First-principles data

Calculations on Y<sub>4</sub>CuAu<sub>3</sub> (#25) with r²SCAN yield a V<sub>zz</sub> at the Cu nucleus of 3.13 ×10²¹ V/m², a copper electric field gradient (EFG) asymmetry parameter of 0.86, an absolute value of the nuclear quadrupole coupling constant of copper of 16.7 MHz and a maximum copper nuclear quadrupole resonance (NQR) frequency of 9.29 MHz.
With r²SCAN, we obtain for ordered Ba<sub>0.25</sub>Ca<sub>0.75</sub>Au (#123) a V<sub>zz</sub> at the Ba nucleus of -0.51 ×10²¹ V/m², a barium electric field gradient (EFG) asymmetry parameter of 0.00, an absolute value of the nuclear quadrupole coupling constant of barium of 2.91 MHz and a maximum barium nuclear quadrupole resonance (NQR) frequency of 1.45 MHz.
Calculations on TiNi<sub>2</sub>Pd<sub>3</sub> (#65) with r²SCAN yield a V<sub>zz</sub> at the Ti nucleus of 0.52 ×10²¹ V/m², a titanium electric field gradient (EFG) asymmetry parameter of 0.64, an absolute value of the nuclear quadrupole coupling constant of titanium of 3.09 MHz, a maximum titanium nuclear quadrupole resonance (NQR) frequency of 0.633 MHz, a V<sub>zz</sub> at the Ni nucleus of 1.11 ×10²¹ V/m² and a nickel electric field gradient (EFG) asymmetry parameter of 0.59.
Calculations on YCo6Sn6 (P6/mmm) with r²SCAN yield a V<sub>zz</sub> at the Y nucleus of -2.46 ×10²¹ V/m², an yttrium electric field gradient (EFG) asymmetry parameter of 0.00, a V<sub>zz</sub> at the Co nucleus of 5.43 ×10²¹ V/m², a cobalt electric field gradient (EFG) asymmetry parameter of 0.88, an absolute value of the nuclear quadrupole coupling constant of cobalt of 55.2 MHz and a maximum cobalt nuclear quadrupole resonance (NQR) frequency of 10.8 MHz.
With r²SCAN, we obtain for Na<sub>3</sub>LiWO<sub>5</sub> (#2) a V<sub>zz</sub> at the Li nucleus of 0.088 ×10²¹ V/m², a lithium electric field gradient (EFG) asymmetry parameter of 0.68, an absolute value of the nuclear quadrupole coupling constant of lithium of 0.085 MHz, a maximum lithium nuclear quadrupole resonance (NQR) frequency of 0.046 MHz, a V<sub>zz</sub> at the W nucleus of -23.6 ×10²¹ V/m² and a tungsten electric field gradient (EFG) asymmetry parameter of 0.77.
Calculations on C18H28FeN14O2Se2 (P-1) with r2SCAN+rVV10 yield a V<sub>zz</sub> at the Fe nucleus of -1.55 ×10²¹ V/m², an iron electric field gradient (EFG) asymmetry parameter of 0.23, a V<sub>zz</sub> at the O nucleus of -14.2 ×10²¹ V/m², an oxygen electric field gradient (EFG) asymmetry parameter of 0.83, an absolute value of the nuclear quadrupole coupling constant of oxygen of 8.81 MHz and a maximum oxygen nuclear quadrupole resonance (NQR) frequency of 2.40 MHz.
Calculations on Ca<sub>2</sub>AuSb (#38) with r2SCAN+rVV10 yield a V<sub>zz</sub> at the Sb nucleus of -15.2 ×10²¹ V/m², an antimony electric field gradient (EFG) asymmetry parameter of 0.39, an absolute value of the nuclear quadrupole coupling constant of antimony of 199 MHz and a maximum antimony nuclear quadrupole resonance (NQR) frequency of 58.1 MHz.
Calculations on Rb<sub>2</sub>AsHCl<sub>6</sub> (#8) with r2SCAN+rVV10 yield a V<sub>zz</sub> at the Rb nucleus of -1.40 ×10²¹ V/m², a rubidium electric field gradient (EFG) asymmetry parameter of 0.52, an absolute value of the nuclear quadrupole coupling constant of rubidium of 4.53 MHz, a maximum rubidium nuclear quadrupole resonance (NQR) frequency of 2.37 MHz, a V<sub>zz</sub> at the As nucleus of -6.45 ×10²¹ V/m² and an arsenic electric field gradient (EFG) asymmetry parameter of 0.20.
Calculations on Rb2CaEuP2 (P-4m2) with r2SCAN+rVV10 yield a V<sub>zz</sub> at the P nucleus of -1.98 ×10²¹ V/m² and a phosphorus electric field gradient (EFG) asymmetry parameter of 0.56.
Calculations on Ag<sub>2</sub>Zn(CO<sub>3</sub>)<sub>2</sub> (#12) with r²SCAN yield a V<sub>zz</sub> at the C nucleus of 2.84 ×10²¹ V/m² and a carbon electric field gradient (EFG) asymmetry parameter of 0.14.
With r²SCAN, we obtain for MnNiRhGe (#119) a V<sub>zz</sub> at the Mn nucleus of -1.92 ×10²¹ V/m², a manganese electric field gradient (EFG) asymmetry parameter of 0.00, an absolute value of the nuclear quadrupole coupling constant of manganese of 15.3 MHz, a maximum manganese nuclear quadrupole resonance (NQR) frequency of 4.59 MHz, a V<sub>zz</sub> at the Ni nucleus of -0.83 ×10²¹ V/m² and a nickel electric field gradient (EFG) asymmetry parameter of 0.00.
Calculations on Li<sub>2</sub>BaPH (#63) with r²SCAN yield a V<sub>zz</sub> at the Li nucleus of 0.108 ×10²¹ V/m², a lithium electric field gradient (EFG) asymmetry parameter of 0.38, an absolute value of the nuclear quadrupole coupling constant of lithium of 0.104 MHz, a maximum lithium nuclear quadrupole resonance (NQR) frequency of 0.053 MHz, a V<sub>zz</sub> at the Ba nucleus of 15.6 ×10²¹ V/m² and a barium electric field gradient (EFG) asymmetry parameter of 0.62.
Calculations on Ta<sub>4</sub>Ru<sub>5</sub>In (#123) with r²SCAN yield a V<sub>zz</sub> at the In nucleus of -3.90 ×10²¹ V/m², an indium electric field gradient (EFG) asymmetry parameter of 0.00, an absolute value of the nuclear quadrupole coupling constant of indium of 72.8 MHz and a maximum indium nuclear quadrupole resonance (NQR) frequency of 12.1 MHz.
With r²SCAN, we obtain for ordered RhSn<sub>0.75</sub>Ge<sub>0.25</sub> (#6) a V<sub>zz</sub> at the Ge nucleus of 5.58 ×10²¹ V/m², a germanium electric field gradient (EFG) asymmetry parameter of 0.38, an absolute value of the nuclear quadrupole coupling constant of germanium of 26.4 MHz and a maximum germanium nuclear quadrupole resonance (NQR) frequency of 4.35 MHz.
Calculations on CsGeH (#11) with r2SCAN+rVV10 yield a V<sub>zz</sub> at the Cs nucleus of 6.16 ×10²¹ V/m², a cesium electric field gradient (EFG) asymmetry parameter of 0.37, an absolute value of the nuclear quadrupole coupling constant of cesium of 0.511 MHz, a maximum cesium nuclear quadrupole resonance (NQR) frequency of 0.108 MHz, a V<sub>zz</sub> at the Ge nucleus of -7.78 ×10²¹ V/m² and a germanium electric field gradient (EFG) asymmetry parameter of 0.22.
With r2SCAN+rVV10, we obtain for InGe<sub>6</sub>Te<sub>8</sub> (#148) a V<sub>zz</sub> at the In nucleus of 0.01 ×10²¹ V/m², a V<sub>zz</sub> at the Ge nucleus of -3.94 ×10²¹ V/m², a germanium electric field gradient (EFG) asymmetry parameter of 0.80, an absolute value of the nuclear quadrupole coupling constant of germanium of 18.7 MHz and a maximum germanium nuclear quadrupole resonance (NQR) frequency of 2.94 MHz.